SevenNet-0 (machine-learned potential) run on RuCo2TiSi4 in R-3m finished: lowest ω_opt(Γ) (< 0 if imaginary) = 123.7 1/cm
MACE-MPA-0 (machine-learned potential) run on TiFe2Co2Ni7 in P-4m2 finished: lowest ω_opt(Γ) (< 0 if imaginary) = 112.1 1/cm
MACE-MPA-0 (machine-learned potential) run on GeSe, freestanding sheet (remark: doubtful: it relaxed to a cell whose proportions differ from the given one's by over 8%) finished: lowest ω_opt(Γ) (< 0 if imaginary) = 68.29 1/cm
PBE run on NaLaZr2O6 in I-42m finished: lowest ω_opt(Γ) (< 0 if imaginary) = -125.9 1/cm
r2SCAN run on LaYO3 in P-3m1 finished: lowest ω_opt(Γ) (< 0 if imaginary) = 71.05 1/cm
PBE run on Si-III, biaxially strained by +3% in the (001) plane, cell otherwise fixed finished: lowest ω_opt(Γ) (< 0 if imaginary) = 158.2 1/cm
LDA+SOC run on ordered AlSb0.25As0.75 in P-43m finished: lowest ω_opt(Γ) (< 0 if imaginary) = 80.09 1/cm
SevenNet-0 (machine-learned potential) run on RuTaO4 in P21/c finished: lowest ω_opt(Γ) (< 0 if imaginary) = -55.89 1/cm
PBE run on ordered Sc0.5Ga0.5N in R-3m, -0.5% isotropic strain within the (10-10) plane finished: lowest ω_opt(Γ) (< 0 if imaginary) = 122.0 1/cm, one-third of the trace of the high-frequency dielectric tensor = 9.043, n∞ (orientational average) = 3.007
PBE run on ordered In0.5Al0.5P0.5Sb0.5 in Pmm2 finished: lowest ω_opt(Γ) (< 0 if imaginary) = 65.37 1/cm
PBE run on Cu3Au-type Pt3Sn, at 5 GPa finished: lowest ω_opt(Γ) (< 0 if imaginary) = 91.02 1/cm
SevenNet-l3i5 (machine-learned potential) run on WCoNi2Si8 in P2/m finished: lowest ω_opt(Γ) (< 0 if imaginary) = -45.67 1/cm
PBE run on AgInSn in F-43m finished: lowest ω_opt(Γ) (< 0 if imaginary) = 62.76 1/cm
PET-OMat-S (machine-learned potential) run on CoNiSi2 in P4/mmm, -3.6% biaxial strain in the (100) plane finished: lowest ω_opt(Γ) (< 0 if imaginary) = 106.4 1/cm
Tersoff (force field) run on ordered Si0.375Ge0.625 in Pmm2, biaxially strained by +1.5% in the (100) plane, cell otherwise fixed finished: lowest ω_opt(Γ) (< 0 if imaginary) = 116.3 1/cm
PBE run on β-Si3N4 finished: lowest ω_opt(Γ) (< 0 if imaginary) = 177.0 1/cm
LDA run on ordered In0.5Ga0.5Se in R3m finished: lowest ω_opt(Γ) (< 0 if imaginary) = 45.56 1/cm
PET-OMat-S (machine-learned potential) run on W2TeS6O3 in Cmmm finished: lowest ω_opt(Γ) (< 0 if imaginary) = -110.5 1/cm
MACE-MPA-0 (machine-learned potential) run on Ca3Zn2O5 in R-3m finished: lowest ω_opt(Γ) (< 0 if imaginary) = 68.53 1/cm
MACE-MPA-0 (machine-learned potential) run on Co2PtNiSi4 in Pm finished: lowest ω_opt(Γ) (< 0 if imaginary) = 100.4 1/cm
PBEsol run on Zn4TeSe3 in P-43m finished: lowest ω_opt(Γ) (< 0 if imaginary) = 65.16 1/cm, optical birefringence (extraordinary minus ordinary) = 0.000
MACE-MPA-0 (machine-learned potential) run on Fe3Co4Ni5 in P2/m finished: lowest ω_opt(Γ) (< 0 if imaginary) = 102.9 1/cm
r2SCAN run on TaWC2 in P-3m1 finished: lowest ω_opt(Γ) (< 0 if imaginary) = 129.8 1/cm
LDA run on H2FeO2, freestanding sheet, strained -0.5% along both in-plane axes finished: lowest ω_opt(Γ) (< 0 if imaginary) = 253.3 1/cm
SevenNet-0 (machine-learned potential) run on La2PbSnO6 in R-3 finished: lowest ω_opt(Γ) (< 0 if imaginary) = 73.78 1/cm
MACE-MPA-0 (machine-learned potential) run on ordered Hf0.5Zr0.5O2 in P-4m2, -0.5% isotropic strain within the (001) plane finished: lowest ω_opt(Γ) (< 0 if imaginary) = 52.79 1/cm
Stillinger-Weber (force field) run on GaN, sheared by +3% between the [1-100] and [0001] axes finished: lowest ω_opt(Γ) (< 0 if imaginary) = 171.4 1/cm
PBE run on GeCO4 in F-43m finished: lowest ω_opt(Γ) (< 0 if imaginary) = -256.7 1/cm, one-third of the trace of the high-frequency dielectric tensor = 2.633
rev-vdW-DF2 run on BN in P-6m2 finished: lowest ω_opt(Γ) (< 0 if imaginary) = 48.73 1/cm
MACE-MPA-0+D3(BJ) (machine-learned potential) run on LiBiCl4 in C2/m finished: lowest ω_opt(Γ) (< 0 if imaginary) = 67.61 1/cm
PBE run on AlN, -1.6% isotropic strain within the (10-10) plane finished: lowest ω_opt(Γ) (< 0 if imaginary) = 234.9 1/cm, one-third of the trace of the high-frequency dielectric tensor = 4.521; vs observed: unstrained AlN (P63mc): electronic permittivity = 4.6
PBEsol run on OsAl2 in I4/mmm, biaxially strained by +1.6% in the (001) plane, cell otherwise fixed finished: lowest ω_opt(Γ) (< 0 if imaginary) = 233.2 1/cm